Computed values

According to harmonic transition-state theory on optB88-vdW//rev-vdW-DF2, Mo(CH2CHCH2)(CO)2* dissociation into Mo(CO)2* and CH2CHCH2* on Mo(321) (remark: the same calculation in rev-vdW-DF2 missed its lab check on barriers; the barrier may be far too high, as the path may not begin at the reactant's lowest pose; DFT didn't follow the whole path) has a log10 k_fwd (s⁻¹) at 200 °C of 3.2, a log10 k_fwd (s⁻¹) at 300 °C of 4.9, a log10 k_fwd (s⁻¹) at 400 °C of 6.1 and a log10 k_b (s⁻¹ per site, unit coverages) at 300 °C of 2.9.